MnCoNi6 [Pmm2], -1% uniaxial strain along [010] by PBEsol -> net magnetic moment μ 1.0 μ_B/atom
spinel Mn2TiO4 [Fd-3m] by PBEsol (remark: not the ground state; doubtful: the gap is so narrow that the bands may be crossed or inverted) -> theoretical band-gap energy 0.0 eV
WMoS3Se [No. 156], -1.5% biaxial strain in the (0001) plane by PBE+D3(BJ) -> cell volume per atom 17 Å³/atom
SnGe2S3 [No. 156] by PBEsol -> minimum optical phonon frequency ω_min at the Γ point (imaginary modes negative) 49.72 1/cm